DFT results

compound	space group	functional	remark	bulk modulus [GPa]
CdSbI	P2₁/m, monoclinic	SevenNet-l3i5+D3(BJ) (machine-learned potential)	doubtful: it relaxed to a cell whose proportions differ from the given one's by over 8%	16
Ta6FeAlGa	P-6	SevenNet-l3i5 (machine-learned potential)	-	162
Nb₂Ru intermetallic	Fmmm, orthorhombic	DFT (PBEsol)	-	233
Ti₃Si₄C₇	R3m, rhombohedral	PET-OMat-S+D3(BJ) (machine-learned potential)	-	187
Mg₃ScRu₂Ir₂Zn₄	Cm, monoclinic	PET-OMat-S (machine-learned potential)	-	119
CdSn₅Te₅S	Cm, monoclinic	SevenNet-l3i5 (machine-learned potential)	-	28
CrPd₄Au₄ intermetallic	I4/mmm, tetragonal	MACE-MPA-0 (machine-learned potential)	not the ground state	137
Ru₃Pd₃Al₅Ga intermetallic	Cmm2, orthorhombic	PET-OMAD-S (machine-learned potential)	-	178
zirconium manganese antimonide Zr₅MnSb₂	I4/mcm, tetragonal	DFT (r2SCAN)	doubtful	108
La₄Ru₄AlGa intermetallic	C2, monoclinic	DFT (PBEsol)	-	96
gold aluminum gallium sulfide Au₂AlGaS₄	I222, orthorhombic	rev-vdW-DF2	-	30
Mn₂Fe₄Ni intermetallic	R3̄m, rhombohedral	MEAM (force field)	-	163
LaAg₄Al₂ intermetallic	I4/mmm, tetragonal	MACE-MPA-0 (machine-learned potential)	-	79
manganese iridium nitride Mn₂IrN	P6̄m2, hexagonal	MACE-MPA-0 (machine-learned potential)	-	272
ZnSnWO6	P-31c	SevenNet-0 (machine-learned potential)	-	164
Na₂CdBrCl₃	Amm2, orthorhombic	DFT (PBEsol)	-	18